Calculated properties

crystal & symmetry & system & method & remark & result & experiment \\
\hline
NbWGeSi$_3$ & Pm & - & optB88-vdW & - & cell volume per atom 15.0 Å³ per atom & - \\
ordered In$_{0.5}$Ga$_{0.5}$N & P3m1 & neutral antisite nitrogen on the gallium sublattice, 36-atom supercell, elemental reference states & DFT (PBE) & doubtful: it includes the strain energy of another functional's geometry & E$_f$ 6.07 eV & - \\
InSc$_2$N$_3$ & P$\bar{3}$m1 & aluminum replacing indium, site fraction 1/6 & DFT (PBE) & - & calculated widest gap in the density of states around E$_F$ 0.530 eV; calculated energy gap between occupied and unoccupied states 0.530 eV & - \\
ordered In$_{0.75}$Ga$_{0.25}$As & Amm2 & - & DFT (PBEsol) & - & θ$_D$ from the mean sound velocity 252.5 K & - \\
Y$_3$La$_5$O$_8$H$_8$ & P$\bar{4}$m2 & - & vdW-DF-cx & doubtful: it includes the strain energy of another functional's geometry & enthalpy of formation -2.39 eV atom⁻¹ & - \\
ordered In$_{0.75}$Ga$_{0.25}$P & P$\bar{4}$3m & - & SCAN & - & alloy formation enthalpy from the F$\bar{4}$3m parent compounds InP and GaP 20.13 meV/atom & - \\
WTaO$_4$ & Cmmm & - & DFT (PBE) & doubtful: the cell's symmetry or starting geometry may have kept it from a lower structure & average DOS within approximately ±0.4 eV of the Fermi level 0.406 states/eV per atom & - \\
8H-ZnS & P6$_3$mc & neutral zinc vacancy (site 3 of 4), 48-site supercell, μ_S at the S-rich limit & DFT (PBEsol) & - & E$_f$ 2.49 eV & - \\
AlGaS$_3$ & C2/m & (100) facet, 7.6 Å thick film & RPBE & - & conduction band minimum below the vacuum level 4.47 eV & - \\
AlGa5Se5S & - & sheet & PBE0@PBE & - & calculated bandgap energy 3.73 eV & - \\
tetragonal HfO$_2$ & - & (100) facet, 10.8 Å thick film & DFT (PBE) & - & conduction band minimum below the vacuum level 2.04 eV & HfO2 (phase not stated): electron affinity = 2.5 eV \\
Cd2STe & R3m & neutral Cd vacancy (next to 1 S and 3 Te), 28-atom cell & HSE06 hybrid DFT & doubtful & cell spin magnetic moment 2 μB & - \\
Ba2ScTaO6 & P4/mmm & neutral O vacancy (next to 2 Sc), 30-atom cell & DFT (PBE) & doubtful: the moment doesn't fit the electron count, so bands are partly filled on this k-mesh & cell spin magnetic moment 1.044 μB; largest on-site spin moment 0.038 μB & - \\
TiTaSi$_2$ & - & film with its surfaces parallel to the (100) planes, ~10 Å thick, indexed on the ordered crystal's axes, outermost Ti replaced by Nb & DFT-LDA & - & average nearest-neighbour interatomic distance 2.540 angstrom; separation of the outermost nuclei along the surface normal 8.906 angstrom; minimum distance d$_{min}$ from a substitution site to any atom in the rest of the slab 2.505 angstrom & - \\
Zn5S3Se2 & R3m & (11-20) surface, 5.8 Å film & DFT-LDA & - & conduction band minimum below the vacuum level 3.36 eV & - \\
Ge2Si7C3 & Cm & As substituting for Ge (4-fold site), 1 in 6 & PET-OMAD-S+D3(BJ) (machine-learned potential) & - & substitution energy E$_{sub}$ 0.09 eV & - \\
K2TaNbO6 & P4/mmm & neutral H interstitial, 40-atom cell & DFT (PBE) & doubtful & cell spin magnetic moment 0.403 μB; largest on-site spin moment 0.125 μB & - \\
Al$_6$TaTi & Cmmm & neutral titanium vacancy, 32-atom supercell, elemental reference states & DFT (PBEsol) & - & E$_f$ 2.31 eV & - \\
TiV2H4 & I41/a & - & PET-MAD-S 1.6 (machine-learned potential) & - & shear modulus (VRH average) 47.61 GPa; E$_{VRH}$ 128.7 GPa; elastic constant C$_{11}$ 253.2 GPa; elastic constant C$_{12}$ 111.0 GPa; elastic constant C$_{13}$ 93.55 GPa; elastic constant C$_{33}$ 207.9 GPa & - \\
In$_2$Na$_{10}$Se$_7$S & Pm & - & MACE-MPA-0 (machine-learned potential) & - & shear modulus (VRH average) 9.40 GPa; E$_{VRH}$ 24.59 GPa; ω$_{max}$(Γ) of the simulation cell 267.8 cm-1; alloy formation enthalpy from the P21/m parent compounds Na$_5$InS$_4$ and Na$_5$InSe$_4$ -0.716 meV/atom; Poisson's ratio (Voigt–Reuss–Hill average) 0.308; aggregate compressional wave velocity V$_P$ 3.233 km/s & - \\
BaSe2 & C2/c & - & r2SCAN+D3(BJ) & - & calculated bandgap energy 1.03 eV & - \\
Ag$_3$Au & C2/m & - & EAM (force field) & - & cell volume per atom 16.9 Å³ per atom & - \\
α-Sn & - & neutral fluorine in an interstitial position, 32 atoms per supercell & r2SCAN+D3(BJ)-ATM & - & average DOS within approximately ±0.4 eV of the Fermi level 0.105 states/eV per atom & - \\
Ti$_5$Ge$_3$ & P6$_3$/mcm & neutral titanium vacancy (8-fold site), 32 atoms per supercell & optB88-vdW & - & average DOS within approximately ±0.4 eV of the Fermi level 0.811 states/eV per atom & - \\